Simulation summary

Within DFT-PBEsol, triclinic BaK2HfSe3S (space group No. 1) is found to have a bulk modulus of 23 GPa.
tetragonal Ba2Ca2As2O (space group No. 139) was studied in DFT-PBEsol, where its bulk modulus equals 50 GPa.
Within DFT-PBEsol, RbSrSb (space group P4/nmm) is found to have a bulk modulus of 16 GPa.
Within DFT-PBEsol, cubic BaAg5 (space group No. 216) is found to have a bulk modulus of 71 GPa.